Simulation summary

Compound & Space group & Functional & Calculated bandgap [eV] \\
\hline
PtCdMgO4 & Imma, No. 74 & DFT-HSE06 & 2.7 \\
Cd2HgK2Te4 & Ibam, No. 72 & DFT-r2SCAN & 1.6 \\
In19AuBi12O48 & P1, No. 1 & r2SCANh & 2.9 \\
KScTe2 & R-3m & r2SCAN+rVV10 & 1.1 \\
Ba2TaAs3 & Pnma & an optimally tuned hybrid with spin-orbit coupling & 1.4 \\
Ge2O3 & R-3c & DFT-HSE06 & 3.6 \\
In3GaN4 & I-42m & DFT-HSE06 & 1.0 \\
Tl2Bi2SnO6 & P-3 & r2SCAN+rVV10 & 1.8 \\